Simulation summary

* TiTaNi2Al4 (Pmm2), under uniaxial strain of -3% in the [001] direction: EAM (force field) (remark: doubtful: it relaxed to a cell whose proportions differ from the given one's by over 8%) strain energy per atom 2.750 meV per atom, applied uniaxial stress (σ > 0 for tension) -2.023 GPa
* RbZn4P2As (P4/mmm): DFT-PBEsol (remark: doubtful: the gap is so narrow that the bands may be inverted) hole effective mass (harmonic mean over directions) 0.250 mₑ